DFT results

* zinc pyroarsenate (C2/c): HSE06 calculated band-gap energy 4.2 eV
* CuScZrS$_{4}$ (Imma): HSE06 conduction-band effective mass along the lightest axis 0.24 m0, m$_{e}$* (heaviest direction) 0.36 m0, conduction-band density-of-states effective mass 0.29 m0, effective conduction band density of states (300 K) 3.9e+18 cm⁻³, hole effective mass 0.66 m0, minimum hole effective mass over all directions 0.53 m0
* Zr3Zn4Sn2 (C2/m): r2SCAN volume per atom 19 Å³ per atom
* V2CrPt9 (P4/mmm): r2SCAN V–Pt nearest-neighbor distance 2.70 angstrom, shortest Pt–Pt distance 2.74 angstrom, Cr–Pt nearest-neighbor distance 2.75 angstrom
* La$_{2}$Cu$_{3}$Zn$_{2}$ (Cmcm): r2SCAN volume per atom 20 Å³ per atom
* Pd$_{6}$ZnSb (P4/mmm): r2SCAN reflectivity for light of wavelength 450 nm 63 %, reflectivity for light of wavelength 550 nm 64 %, reflectivity for light of wavelength 633 nm 67 %, reflectivity for light of wavelength 650 nm 67 %
* TcTeS (F-43m): r2SCAN plasma frequency 0.38 eV, rms electron group velocity at E$_{F}$ 2.25 ×10⁵ m/s, ρλ 791 ×10⁻¹⁶ Ω m²
* VW$_{3}$Mo$_{4}$ (Pmmm): r2SCAN ε$_{1}$ at 633 nm -0.78, imaginary part of the dielectric function at 633 nm 26
* BaPt$_{2}$P$_{3}$ (P2$_{1}$/c): GW (G0W0@HSE06) calculated minimum direct band gap 0.95 eV, Z(VBM) 0.76, quasiparticle residue at the bottom of the conduction band 0.78, calculated E$_{gap}$ with SO coupling 0.53 eV, calculated min. direct gap (incl. SOC) 0.95 eV
* HfZr$_{2}$Pt (P4/mmm): r2SCAN 11 component of the elastic stiffness tensor in Voigt notation 216 GPa, 12 component of the elastic stiffness tensor in Voigt notation 91.0 GPa, 13 component of the elastic stiffness tensor in Voigt notation 108 GPa, 33 component of the elastic stiffness tensor in Voigt notation 146 GPa, 44 component of the elastic stiffness tensor in Voigt notation 74.3 GPa, 66 component of the elastic stiffness tensor in Voigt notation 55.1 GPa
* SrZnSn$_{3}$ (I4mm): r2SCAN zz component of the Sr electric-field-gradient tensor in its principal axis system -1.52 ×10²¹ V/m², EFG asymmetry (Sr) 0.00, abs(C$_{Q}$) for Sr 11.2 MHz, highest Sr NQR frequency 1.87 MHz, zz component of the Zn electric-field-gradient tensor in its principal axis system -1.55 ×10²¹ V/m², EFG asymmetry (Zn) 0.00
* Y$_{4}$RhIn$_{12}$ (Im-3m): r2SCAN calculated band-gap energy 0.0 eV
* Pt$_{6}$ZnSb (P4/mmm): r2SCAN 11 component of the elastic stiffness tensor in Voigt notation 304 GPa, 12 component of the elastic stiffness tensor in Voigt notation 187 GPa, 13 component of the elastic stiffness tensor in Voigt notation 185 GPa, 33 component of the elastic stiffness tensor in Voigt notation 290 GPa, 44 component of the elastic stiffness tensor in Voigt notation 72.0 GPa, 66 component of the elastic stiffness tensor in Voigt notation 76.7 GPa
* LaNi4Ge2 (R-3m): r2SCAN zz component of the La electric-field-gradient tensor in its principal axis system -5.11 ×10²¹ V/m², EFG asymmetry (La) 0.00, abs(C$_{Q}$) for La 25.5 MHz, highest La NQR frequency 5.46 MHz, zz component of the Ge electric-field-gradient tensor in its principal axis system -3.10 ×10²¹ V/m², EFG asymmetry (Ge) 0.00
* Zr$_{6}$PtBi$_{2}$ (P-62m): r2SCAN mean Bader basin volume V$_{Bader}$ of Zr 18.5 Å3, mean Bader basin volume V$_{Bader}$ of Pt 28.9 Å3, mean Bader basin volume V$_{Bader}$ of Bi 32.5 Å3
* BaSrCu$_{2}$O$_{4}$ (Amm2): r2SCAN dE_g/dP -3.1 meV/GPa, calculated hydrostatic deformation potential of the gap (dE_g/dlnV) 0.27 eV, calculated hydrostatic deformation potential of the lowest direct gap (dE/d ln V) 0.15 eV, d(log moment)/d(log volume) -0.05, incompressibility K 86.5 GPa
* BiCuO3 (Pnma): r2SCAN Bi 6s electron count per atom (filled states) 1.7, mean energy of the filled bismuth 6s states measured from the valence band edge -8.16 eV, Bi 6p electron count per atom (filled states) 1.4, mean energy of the filled bismuth 6p states measured from the valence band edge -3.33 eV, Cu 3d electron count per atom (filled states) 9.0, mean energy of the filled copper 3d states measured from the valence band edge -3.40 eV
* RhPdP (F-43m): r2SCAN ε″ (interband, 0.5 eV) 25, ε″ (interband, 0.75 eV) 20, ε″ (interband, 1 eV) 25, ε″ (interband, 1.25 eV) 22, ε″ (interband, 1.5 eV) 20, ε″ (interband, 2 eV) 18
* Ba$_{3}$MgSi$_{2}$ (Ibam): r2SCAN valence-band separation E$_{v1}$ − E$_{v2}$ 0.09 eV
* Zr$_{4}$C$_{2}$As (Cmcm): r2SCAN ε$_{1}$ at 633 nm 2.3, imaginary part of the dielectric function at 633 nm 13
* CoRh$_{5}$ (P2/m): r2SCAN Co 3d partial density of states at the Fermi level per eV per Co atom 1.14, Rh 4d partial density of states at the Fermi level per eV per Rh atom 1.03
* BiCd2O2(PO4) (Cmc21): r2SCAN average QTAIM charge of Bi 1.92 e, average QTAIM charge of Cd 1.39 e, average QTAIM charge of P 3.84 e, average QTAIM charge of O -1.42 e
* Y$_{3}$Ni$_{4}$Si$_{4}$ (Immm): r2SCAN abs. cross section per particle volume (small sphere in water, 400–700 nm) 14 μm²/μm³, abs. cross section per particle volume (small sphere in water, 700–1350 nm) 5.4 μm²/μm³
* CsPbGaF$_{6}$ (P312): r2SCAN Ga–F nearest-neighbor distance 1.91 angstrom, Pb–F nearest-neighbor distance 2.45 angstrom, Cs–F nearest-neighbor distance 3.03 angstrom
* MgRh$_{6}$SiAs$_{3}$ (P-6m2): r2SCAN ΔH$_{f}$ -0.7 eV/atom
* Cs2NaAlH6 (R-3m): r2SCAN volume per atom 16 Å³ per atom
* ZrSeS (Pmn21): r2SCAN+rVV10 Zr–S nearest-neighbor distance 2.56 angstrom, Zr–Se nearest-neighbor distance 2.68 angstrom
* Ca$_{2}$AuSn (P4/mmm): r2SCAN Fermi-level DOS including spin-orbit effects 0.36 per eV per atom
* CoRh3 (P-6m2): r2SCAN ε″ (interband, 0.5 eV) 146, ε″ (interband, 0.75 eV) 100, ε″ (interband, 1 eV) 75, ε″ (interband, 1.25 eV) 67, ε″ (interband, 1.5 eV) 48, ε″ (interband, 2 eV) 37
* dicopper sulfate (C2/c): r2SCAN K$_{0}$ 31 GPa
* TiVCr (Imma): r2SCAN mean Bader basin volume V$_{Bader}$ of Ti 11.2 Å3, mean Bader basin volume V$_{Bader}$ of V 14.3 Å3, mean Bader basin volume V$_{Bader}$ of Cr 16.4 Å3
* Tm$_{2}$FeC$_{4}$ (Ibam): r2SCAN 11 component of the elastic stiffness tensor in Voigt notation 352 GPa, 12 component of the elastic stiffness tensor in Voigt notation 150 GPa, 13 component of the elastic stiffness tensor in Voigt notation 52.6 GPa, 22 component of the elastic stiffness tensor in Voigt notation 216 GPa, 23 component of the elastic stiffness tensor in Voigt notation 72.1 GPa, 33 component of the elastic stiffness tensor in Voigt notation 381 GPa